Calculated properties

DFT-PBEsol run on ordered Cs2K0.5Li0.5FeF6 (space group R-3m), Pb_Fe defect, 1 in 4 finished: net spin moment of the cell = 16 μB, largest spin moment on one atom = 4.008 μB